Calculated properties

Calculations on the gas-phase dissociative ionization e⁻ + GaMeCl → GaMe⁺ + Cl + 2 e⁻ with PBE0-D3(BJ)//ωB97X-D3(BJ) (remark: not checked against measurements) yield a 0 K thermochemical threshold energy of 10.74 eV.
Calculations on gaseous Mo(NtBu)2(OH)2⁺ (doublet, cation of: bis(tert-butylimido)dihydroxomolybdenum) with ωB97X-D3(BJ) yield a Hirshfeld spin population on each OH ligand of -0.01.
Calculations on the elementary step CH3CH* + * → CH3* + CH* on Si-terminated TiSi2(111) in the C54 phase with r2SCAN+rVV10//rev-vdW-DF2 (remark: not checked against measurements) yield a reaction energy for separately adsorbed reactants and products of -0.18 eV.
Calculations on the initial uptake of bis(cyclopentadienyl)ruthenium after the inhibitor 3-hexyne (100 Pa; a full layer wherever it stays) on bare Cu(111) versus methylated amorphous SiO2 (a model of SiOCH), with 2.8 Si-CH3 and 1.4 OH per nm² (precursor at 10 Pa) with transition-state theory on rev-vdW-DF2//r2SCAN+rVV10 (no better than guessing on published processes) (remark: this method missed its lab check on sticking probabilities; first steps on ideal surfaces, not a film's selectivity; one patch of a glass that a learned potential made; the slab may have a lower form; this approach missed its lab check on selectivity; uptake on Cu(111) is rough; uptake on SiOCH may be too low) yield a log10 of the uptake selectivity for Cu(111) over SiOCH (ratio of rates) at 150 °C of 14.1, a log10 of the uptake selectivity for Cu(111) over SiOCH (ratio of rates) at 250 °C of -0.2 and a log10 of the uptake selectivity for Cu(111) over SiOCH (ratio of rates) at 350 °C of 8.5.
With harmonic transition-state theory on optB88-vdW//rev-vdW-DF2, we obtain for the step in which adsorbed AlH(CH3)2 and adsorbed IrF6 react to give adsorbed AlH(CH3)2F and adsorbed IrF5 on Al/Ir-terminated IrAl(110) (remark: the same calculation in rev-vdW-DF2 missed its lab check on barriers; a bond is so stretched that an adsorbate may be little more than its pieces; the barrier may be far too high, as the path may not begin at the reactant's lowest pose; the saddle is mainly another motion than the bond's breaking; further bonds break past the saddle) a log10(k_rev/s⁻¹) at 300 °C, per site at unit coverages of -18.7.
With HSE06-D3(BJ)//r2SCAN+rVV10, we obtain for the etch step *Al + *OH + HF(g) + HF(g) → *Al-F + HF(g) + H2O(g) (HF turning OH into H2O, with a second HF as the proton's relay) on (0001)-oriented AlN whose top aluminum layer is 75% OH-capped and 25% H2O-capped (1.00 nm² surface cell) (remark: one edge is a state of the slab's back; other bonds change too; the polar slab has an unscreened field; the surface is metastable, as it has a lower form) a calculated electronic gap of the thin product slab (surface states included, no gas-phase products present) of 4.00 eV, a highest occupied orbital energy ε_HOMO of the slab relative to E_vac (post-step, any volatile product removed) of -7.67 eV and a slab LUMO energy vs. vacuum after reaction, with any gas-phase product removed of -3.66 eV.
Calculations on an O atom (bonded to 4 Hf at 2.12 to 2.39 Å; 3.5 Å from the defect's centre; 4.1 Å into the monoclinic HfO2(010) from the electrode's outer plane) at N on O's site (1.7 Å into the monoclinic HfO2(010) from the electrode's outer plane) in a stack of W(110)/m-HfO2(010)/W(110) stack with 5.6 extra O atoms per nm² with LAK ΔSCF on r2SCAN geometries (remark: atoms' shifts narrowly missed their lab check; one small model of the interface; the shift's zero is unsure by a few tenths of an eV) yield an O 1s XPS chemical shift relative to the average binding energy 3–5.5 Å from the metal electrode in defect-free monoclinic HfO2(010) of 0.38 eV.
With r2SCAN+rVV10 on rescaled rev-vdW-DF2 geometries, we obtain for a single S_Si defect 1.9 Å beneath the Si-terminated NbSi2(10-12) surface (remark: the same calculation in rev-vdW-DF2 missed its lab check on pure metals) a substitutional formation energy E_f (μ_S from gaseous H2S minus H2, μ_Si from bulk solid Si) of 0.08 eV and a seg. energy (ref. like site at depth 4.1 Å, negative favors this site) of -0.32 eV.